[GGA-PBEsol] (100) tetragonal Ca1 O6 Sr1 Ti2 surface [I-42m], 10.8 Å film: calculated VBM–CBM gap = 2.64 eV
[SCAN] (11-20) rhombohedral ordered Cd0.5Zn0.5O surface [R3m], 6.9 Å film (remark: doubtful: it includes the strain energy of another functional's geometry): surface energy per unit area = 0.85 J/m2
[PET-OMat-S (machine-learned potential)] (100) tetragonal Fe1 Ga3 surface [P42/mnm], 12.4 Å film: surface energy per unit area = 1.53 J/m2
[GGA-PBE] rhombohedral Pb1 S1 Sn1 Te1 [R3m], Bi-on-Te substitution, 1 in 7: length of lattice vector a = 4.382 angstrom, cell parameter along the c axis = 21.58 angstrom, mean distance between the dopant and its 6 nearest neighbours = 3.172 angstrom, relative change in mean atomic volume = -2.002 %
[PET-OMat-S+D3(BJ) (machine-learned potential)] In2AlGaSe2Te2 [Pm]: Voigt–Reuss–Hill shear modulus = 15.18 GPa, VRH Young's modulus = 38.55 GPa, highest Gamma-point phonon wavenumber of the calculated cell = 346.3 cm-1, excess enthalpy over a mechanical mixture of Pm InGaSeTe and Pm InAlSeTe = 15.09 meV per atom, polycrystalline Poisson's ratio ν (Hill average) = 0.269
[PET-OMat-S (machine-learned potential)] monoclinic Co1 Mn2 Ni1 P2 [P21/m]: Voigt–Reuss–Hill shear modulus = 88.65 GPa, VRH Young's modulus = 227.6 GPa
[GGA-PBE] tetragonal K1 Na1 O6 Ta2 [P4/mmm], Nb-on-Ta substitution, 1 in 6: energy of substitution = 0.62 eV
[GGA-PBEsol] (10-10) hexagonal Au1 Zn1 surface [P63/mmc], 3.4 Å film: mean density of states in a window of roughly ±0.2 eV centred on EF = 0.368 states/eV per atom